Computed values

With r²SCAN molecular dynamics, we obtain for the recoil ejection of CuF from the surface of initially bare Cu(111), then modified (added F: 4.6 per nm²) (kick along the outward normal to the group CuF as a whole with ligands that it shared with its neighbours, which has 9 Cu-Cu and 2 F-Cu bonds to the surface and whose Cu lies 1.45 Å below the highest atom, 0.66 nm² cell at 0 K, one trajectory after a recoil of 5.387 eV) (remark: may be off, as the trajectory didn't conserve energy well) a restoring force on CuF at 155.03 fs of 0.31 eV/Å.